First-principles data

CaMnF6 [Fm-3m] / BEEF-vdW / maximum spin magnetic moment on a single atom 2.720 μ_B
Ba2NiSbO6 [Fm-3m], Sn substituting for Sb, 1 in 4 / hybrid DFT (HSE06) (remark: doubtful: it includes the strain energy of another functional's geometry) / substitution energy E_sub 0.28 eV